First-principles data

Q: What does r²SCAN+rVV10 give for Ti replacing Nb in NbW3Mo2C3 (P3m1, no. 156) (1 in 4)?
A: The substitution energy E_sub is -0.72 eV.

Q: What does HSE06 give for W substituting for Ca in cubic CaSiO3 perovskite (Pm-3m) (1 in 8) (remark: doubtful: it includes the strain energy of another functional's geometry)?
A: The substitution energy E_sub is 11.11 eV.

Q: What does r²SCAN give for Lu replacing Ti in Sn2TiO4 (P42/mbc, no. 135) (1 in 4)?
A: The substitution energy E_sub is 0.31 eV.

Q: What does r²SCAN give for P substituting for N in FePdNi2N (P4/mmm) (1 in 6) (remark: doubtful: it includes the strain energy of another functional's geometry)?
A: The substitution energy E_sub is 1.23 eV.

Task: estimate the r²SCAN result for Br replacing I in a sheet of ZrS2I2 (1 in 12).
Answer: substitution energy E_sub -0.57 eV

Task: estimate the PBEsol result for Br replacing S in CsLiFeS2 (Cmme, no. 67) (1 in 12).
Answer: substitution energy E_sub 0.27 eV

Q: What does SevenNet-l3i5+D3(BJ) (machine-learned potential) give for Si replacing Sn in SrSnO3 (Cmcm, no. 63) (1 in 6)?
A: The substitution energy E_sub is -1.45 eV.

Task: estimate the HSE06 result for As replacing Te (next to 4 Pb and 2 Sn) in Pb3SnSe2Te2 (P1, no. 1) (1 in 8) (remark: doubtful: it includes the strain energy of another functional's geometry).
Answer: substitution energy E_sub 1.19 eV

Q: What does HSE06+D3(BJ) give for Sn replacing In (site 1 of 4) in ordered InSe0.5S0.5 (P63mc, no. 186) (1 in 24) (remark: doubtful: it includes the strain energy of another functional's geometry)?
A: The substitution energy E_sub is 1.60 eV.

Task: estimate the PBEsol result for Ge replacing In (8-fold site) in Sr3Mg2In9 (C2/m, no. 12) (1 in 18).
Answer: substitution energy E_sub 0.27 eV

Task: estimate the PBEsol result for As replacing Si (site 2 of 2) in ordered Ti5Ge1.5Si1.5 (Amm2, no. 38) (1 in 6).
Answer: substitution energy E_sub -0.47 eV

Task: estimate the PBEsol result for Co replacing Rh in Hf2Ti3Rh (R-3m, no. 166) (1 in 4).
Answer: substitution energy E_sub 0.96 eV

Task: estimate the HSE06 result for Hf replacing Sn in rocksalt SnTe (Fm-3m, no. 225) (1 in 16) (remark: doubtful: it includes the strain energy of another functional's geometry).
Answer: substitution energy E_sub 0.42 eV

Task: estimate the BEEF-vdW result for Mo replacing Ti in ZrTi2V3C6 (C2/m, no. 12) (1 in 4) (remark: doubtful: it includes the strain energy of another functional's geometry).
Answer: substitution energy E_sub 1.74 eV

Q: What does r²SCAN give for Be replacing Ir in D019 MoIr3 (1 in 18)?
A: The substitution energy E_sub is 0.55 eV.

Q: What does TPSS give for Cl replacing C (next to 4 Nb and 1 Ta) in ordered Ta0.5Nb0.5C (P-3m1, no. 164) (1 in 16) (remark: doubtful: it includes the strain energy of another functional's geometry)?
A: The substitution energy E_sub is 2.98 eV.